Within LC-ωPBE-D3(BJ)/SMD//B3LYP-D4, the Ge-Ge bond-breaking attack of OH⁻(aq) on the Ge(GeH₃)(OH)₂-GeH₃ cluster model of germanium (no explicit water beyond the model, etchant concentration 1 mol·L⁻¹, associative mechanism) (remark: this method missed its lab check; the change with temperature is unreliable; with so few waters the barrier may be far off; ωB97M-V's barriers for Ge and SiGe are far above those from measured etch rates) is found to have a log10 of the Eyring rate per bond in s⁻¹ (80 °C, 1 mol/L of etchant) of 4.7.

Within rev-vdW-DF2, SiH₃ adsorbed on Ru(101̄5) with an Si precoverage of 5.9 nm⁻² (cell cross-section 1.35 nm^2) (remark: this method missed its lab check on clean surfaces; an adsorbed state may be short-lived) is found to have a change in adsorption energy from the clean surface (positive if weaker) of 0.02 eV.